DFT results

Calculations on TaW3Se8 in Pmm2 (+3% biaxial strain in the (010) plane) with r²SCAN (remark: doubtful) yield a near-Fermi-level density of states (DOS, window half-width ≈ 0.4 eV) of 0.233 states/eV per atom.
Calculations on ScPb₂TaO₆ in Amm2, #38 (+2% biaxial strain parallel to (001)) with GGA-PBE yield an a of 8.334 Å, a unit cell dimension b of 5.964 Å, a lattice parameter c of 5.868 Å, a ρ_calc of 8.384 g/cm3, a mean NN distance of 2.056 Å and a shortest center-to-vertex distance in the Pb coordination polyhedron of 2.395 Å.